Simulation summary

Compound, Symmetry, System, Method, Remark, Result
TaMo₂CN₂, Amm2, -, GGA-PBEsol, -, N(E) within ~0.2 eV of EF 0.370 states/eV per atom
Ga₄C, P4̄3m, under 8 GPa pressure, RPBE, -, N(E) within ~0.2 eV of EF 0.301 states/eV per atom
Cr3Si-type V₃Ge, -, -, TPSS, -, N(E) within ~0.2 eV of EF 1.522 states/eV per atom
Ga₂SbBN₄, P6̄m2, constrained to the Ga₂AlBN₄ lattice, RPBE, -, N(E) within ~0.2 eV of EF 0.187 states/eV per atom
MgCdNF, P3m1, constrained to the MgZnNF lattice, GGA-PBE, doubtful, N(E) within ~0.2 eV of EF 0.108 states/eV per atom
Ag₆InSn, P4/mmm, uniaxial strain ε = -1% along [001], DFT-LDA, -, N(E) within ~0.2 eV of EF 0.300 states/eV per atom
MoRu₂Al, Fm3̄m, constrained to the MoCo₂Al lattice, r2SCAN+rVV10, -, N(E) within ~0.2 eV of EF 0.648 states/eV per atom; average Fermi velocity 3.336 10⁵ m/s
CoCu₃, Cmmm, uniaxial strain ε = +1% along [100], GGA-PBEsol, -, N(E) within ~0.2 eV of EF 0.689 states/eV per atom; average Fermi velocity 3.392 10⁵ m/s; spin polarisation near the Fermi level -49.82 %; maximum atom-resolved spin moment 1.348 Bohr magnetons; strain energy Es 0.479 meV per atom; applied uniaxial stress (σ > 0 for tension) 1.792 GPa
CSi₃, P3m1, -, r²SCAN, -, N(E) within ~0.2 eV of EF 0.199 states/eV per atom; average Fermi velocity 5.427 10⁵ m/s
ScCu₂, I4/mmm, -, revTPSS, -, N(E) within ~0.2 eV of EF 0.382 states/eV per atom; average Fermi velocity 5.070 10⁵ m/s
Nb₂CN, Imm2, -, GGA-PBE, -, N(E) within ~0.2 eV of EF 0.519 states/eV per atom; average Fermi velocity 3.389 10⁵ m/s
AgBa₃N, P6₃/mmc, -, GGA-PBEsol, doubtful, N(E) within ~0.2 eV of EF 0.808 states/eV per atom
Sn₃Ge₆Si, R3m, "+1% (0001) biaxial strain, out-of-plane dimension fixed", DFT-LDA, -, N(E) within ~0.2 eV of EF 0.044 states/eV per atom; strain energy Es 2.425 meV per atom; average in-plane stress (tensile positive) 1.457 GPa
PtPdNi4, R-3m, -, WC, -, N(E) within ~0.2 eV of EF 1.756 states/eV per atom; spin polarisation near the Fermi level -32.63 %; maximum atom-resolved spin moment 0.479 Bohr magnetons
Ti2Co3Al3, P-4m2, +1.5% biaxial strain in the (001) plane, GGA-PBEsol, -, N(E) within ~0.2 eV of EF 0.987 states/eV per atom
ZrTl, P4/nmm, constrained to the ZrAg lattice, r²SCAN, -, N(E) within ~0.2 eV of EF 1.101 states/eV per atom; average Fermi velocity 3.165 10⁵ m/s